DFT results

crystal, space group, case, functional, remark, result
surface reaction cyclo[C(CHCH)CHCHCHCH](ads) → cyclo[C(CHC)CHCHCHCH](ads) + H(ads) on Rh(111), -, -, harmonic transition-state theory on rev-vdW-DF2, this method missed its lab check on barriers, "log10 of the forward rate coefficient in s⁻¹ at 200 °C 8.5; log10 of the forward rate coefficient in s⁻¹ at 300 °C 9.3; log10 of the forward rate coefficient in s⁻¹ at 400 °C 9.9; log10 of the reverse rate constant in s⁻¹ at 300 °C, per site at unit coverages 8.3"
amorphous In-Ga oxide (In:Ga = 3:1), -, "In atom (bonded to 5 O; 3.79 Å from the defect) at interstitial H (charge +1; as a hydroxyl; nearest metals Ga at 2.4 Å, In at 2.5 Å, Ga at 2.5 Å, In at 2.6 Å and In at 3.3 Å)", r²SCAN, "such values missed their lab check, which had only other elements; a learned potential made the glass", ¹¹⁵In NMR quadrupolar coupling parameter C_Q -151 MHz; EFG asymmetry parameter η 0.62
gaseous Sn(CH2tBu)Cl3, -, name: trichloro(neopentyl)tin, r2SCAN-D4//ωB97X-D3(BJ), not checked against measurements; the ion is at best metastable, adiabatic ionization potential 9.31 eV
amorphous HfO2 with 6.7×10¹⁴ OH/cm², -, "reaction O-H* + SiPh(OMe)3 → O-SiPh(OMe)2* + MeOH (SiPh(OMe)3 = trimethoxy(phenyl)silane), surface cell area 1.19 nm², p = 10 Pa", transition-state theory on rev-vdW-DF2//r2SCAN+rVV10, this method missed its lab check on sticking probabilities; includes a surface proton's move; one patch of a glass that a learned potential made; the saddle covers only part of the step, "log10 of the net turnover frequency in s⁻¹ at 150 °C, neglecting competing reactions 3.2; log10 of the net turnover frequency in s⁻¹ at 250 °C, neglecting competing reactions 1.8; log10 of the net turnover frequency in s⁻¹ at 350 °C, neglecting competing reactions 0.7; log10 of the net turnover frequency in s⁻¹ at 450 °C, neglecting competing reactions 0.0"
amorphous SiO2 with 4.1×10¹⁴ OH/cm², -, "MoOCl4 adsorbed on a full inhibitor layer of ethanol (bound by EtOH + OH* → C2H5O* + H2O; 3.4 per nm²), 1.45 nm² of surface per supercell", transition-state theory on rev-vdW-DF2//r2SCAN+rVV10, not checked against measurements; one patch of a glass that a learned potential made; the slab has a lower form; with estimated vibrations, "lg(k_des/s⁻¹), molecular desorption, T = 250 °C 12.3"
N dangling bond (backed by two Si) with added H near the interface of SiO2 on Si3N4 (model 2), -, at a depth of 2.7 Å in amorphous Si3N4 from interface 2, r²SCAN, one site in one model; this method missed its lab check, "N–H bond length in charge state 0 1.001 Å; harmonic N-H stretch frequency at charge 0 3690 cm⁻¹; anharmonic N-H stretch LVM frequency, charge state 0 3548 cm⁻¹; harmonic N-D bond-stretching wavenumber, charge state q = 0 2696 cm⁻¹; anharmonically corrected N-D stretch wavenumber for charge state 0 2620 cm⁻¹"
"free-standing ZrO2 slab (parent phase: tetragonal P42/nmc, orientation: (001), cation layers: 6)", -, "indexed with a = 3.6 Å, b = 3.6 Å, c = 5.2 Å, 1 × (O → 2 Cl) per 26 Å² surface cell on each side", r2SCAN+rVV10, not checked against measurements; it may have no barrier to the lower form; only metastable, magnitude of the in-plane relative cation–anion displacement in the middle of the slab 0.077 Å; size of the out-of-plane polar shift between the cation and anion sublattices in the middle of the film 0.000 Å
β-Si3N4(0001) with 6.0 NH2 and 6.0 NH per nm², -, "etch step (*N)2(*NH)SiCl + HF(g) → (*N)2(*NH)SiF + HCl(g) (HF replacing Cl), 1.50 nm² cell", HSE06-D3(BJ)//r2SCAN+rVV10, -, position of the slab's lowest empty electronic level after the step and loss of any gaseous product (vacuum level set to zero) -0.74 eV
diamond-cubic Ge, -, "substitutional P adjacent to a single vacancy (P_Ge–V_Ge), at the measured lattice, charge -1, atom: Ge with 3 Ge at 2.50 to 2.51 Å, 2.0 Å from the defect", r2SCAN ΔSCF, such values missed their lab check; the ground state's spin is unsure; one k-point can split like atoms by about 0.3 eV, ΔE_B(Ge 2p) relative to the perfect crystal -0.95 eV; Ge 2p initial-state CLS vs. defect-free bulk -0.93 eV; screening contribution to the Ge 2p binding-energy shift with respect to the pristine crystal -0.02 eV
bare W(110) surface, -, "reaction ZrCl4 → ZrCl3* + Cl* at a full inhibitor layer of (dimethylamino)trimethylsilane (bound by SiMe3(NMe2) → SiC5H14N* + ½ H2; 2.0 per nm²), 1.48 nm² of surface per supercell", optB88-vdW//r2SCAN+rVV10, "not checked against measurements; a higher saddle may lie on the way; an unconfirmed saddle; the inhibitors move aside, over an unknown barrier", transition-state energy referenced to the reactants at infinite separation -1.32 eV; reaction barrier from the adsorbed state 0.22 eV
"La,Ge-codoped polar orthorhombic (Pca2_1) Hf0.5Zr0.5O2 with La on 6.25% and Ge on 3.12% of the cation sites and compensating vacancies on 1.56% of the O sites", -, "0 GPa, Zr15Hf14La2GeO63 quasirandom supercell, single configuration", r²SCAN, not checked against measurements, unit-cell parameter a 5.303 Å; unit-cell dimension along the b axis 5.098 Å; lattice constant c 5.128 Å
polar orthorhombic (Pca21) HfO2 with Er on 6.25% of the cation sites and compensating vacancies on 1.56% of the O sites, -, "(111) film at +2% biaxial strain, one quasi-random Hf30Er2O63 cell", r2SCAN+rVV10, -, mass density 10.157 g/cm^3; effective polar-mode frequency 278 cm⁻¹
bare Ru(0001) surface, -, "(cyclopentadienyl)tris(dimethylamido)hafnium adsorbed on a full inhibitor layer of HCOOH (bound by HCOOH → CHO2* + ½ H2; 7.6 per nm²), 1.57 nm² of surface per supercell", transition-state theory on rev-vdW-DF2//r2SCAN+rVV10, not checked against measurements; with estimated vibrations, "k_B T² d ln k_des/dT for molecular desorption at 250 °C 0.80 eV; lg(k_des/s⁻¹), molecular desorption, T = 150 °C 9.6; lg(k_des/s⁻¹), molecular desorption, T = 250 °C 11.4; lg(k_des/s⁻¹), molecular desorption, T = 350 °C 12.6"
3C-SiC, F-43m, "Ru migration by the interstitial mechanism, path: the lowest for long-range travel, charge +2", HSE, not checked against measurements, migration energy 3.52 eV
"loss of one O atom from adsorbed CO2 to the Co/Si-terminated CoSi2(110) surface, leaving CO* and O*", -, -, harmonic transition-state theory on r2SCAN+rVV10//rev-vdW-DF2, the same calculation in rev-vdW-DF2 missed its lab check on barriers, "log10 of the forward rate coefficient in s⁻¹ at 200 °C 7.8; log10 of the forward rate coefficient in s⁻¹ at 300 °C 8.9; log10 of the forward rate coefficient in s⁻¹ at 400 °C 9.7; log10 of the reverse rate constant in s⁻¹ at 300 °C, per site at unit coverages -5.6; reactive sticking coefficient at 300 °C (log10) -0.1"
Σ9 (221) symmetric tilt grain boundary about the [1-10] axis in CsCl-type NiAl with Cu in place of Ni, -, with 4.06 solute atoms per square nanometre, LAK + Landauer transport, the same calculation in r2SCAN missed its lab check on pure metals' clean boundaries; a lower structure may exist; may not be converged, excess specific resistance relative to the clean boundary -0.14 fΩ m²; areal resistance 1.04 fΩ m²; average reflection probability R 52.4 %; specific Landauer conductance (per unit area) 0.5036 ×10¹⁵ S/m²
cyclo[C(CHCH3)CCCHCH]* → cyclo[C(CHCH2)CCCHCH]* + H* on the Si-terminated (111) surface of NiSi2, -, -, rev-vdW-DF2, this method missed its lab check, activation energy from the adsorbed reactant 1.12 eV
Br-atom loss on electron ionization of gaseous CFBrI2 (products: CFI2⁺ + Br + 2 e⁻), -, -, CCSD(T)//ωB97X-D3(BJ), -, 0 K thermochemical threshold energy 10.08 eV
PtSi (101), Pnma, "outer planes as cut: Si/Si/Si/Si at depths of 0.0/0.7/1.5/2.2 Å, axes: 5.7 × 3.6 × 6.0 Å", RPBE//rev-vdW-DF2, not checked against measurements, E_surf (at mid-range chemical potentials) 1.77 J/m^2
the gas-phase reaction Si(CH3)3(OCH3) + cyclo[CH2SiH2CH2SiH2] → Si(CH3)3(CH2SiH2CH2SiH2OCH3), -, second reactant: a molecular model of a carbosilane ring of two Si; surface modeled: a low-k organosilicate, r2SCAN-D4//ωB97X-D3(BJ), not checked against measurements, 298 K reaction enthalpy -83.6 kJ/mol
"amorphous mixed oxide of indium, gallium and zinc in the atomic proportions 4:2:3", -, "Zn atom (bonded to 4 O; 3.79 Å from the defect) at interstitial H (charge -1; as H on metal; nearest metals Zn at 1.6 Å, In at 2.1 Å, In at 2.9 Å, In at 3.0 Å and In at 3.1 Å)", r²SCAN, "not checked against measurements; a learned potential made the glass; usually not the lowest form at this charge; without the cell's charged background, about 0.2 eV higher per unit of positive charge; with the core hole its sign may differ", "Zn 1s binding energy shift in the initial-state approximation, relative to the Zn mean in the pristine film 0.02 eV; initial-state Zn 1s core-level shift (CLS) from the same atom's binding energy in the pristine structure 0.09 eV"
amorphous indium-zinc oxide (1:2 In:Zn), -, "Zn atom (bonded to 5 O; 3.74 Å from the defect) at an O vacancy holding one H (charge +1; as H on metal; the missing O was bonded to 2 In and 2 Zn; nearest metals Zn at 1.9 Å, In at 2.1 Å, In at 2.3 Å, Zn at 2.9 Å and Zn at 3.5 Å)", LAK on r2SCAN geometries, such values missed their lab check; a learned potential made the glass, electric quadrupole interaction constant C_Q(⁶⁷Zn) 21.2 MHz
reaction hfac* → CHC(CF3)O* + CF3CO* on Ir(111), -, hfac: hexafluoroacetylacetonate, optB88-vdW//rev-vdW-DF2, not checked against measurements, ΔE_rxn (species adsorbed separately) -0.39 eV
gas-phase dissociative electron attachment e⁻ + InH2(SMe) → InH(SMe) + H⁻, -, -, ωB97M-V//ωB97X-D3(BJ), not checked against measurements, 0 K thermochemical threshold energy 2.26 eV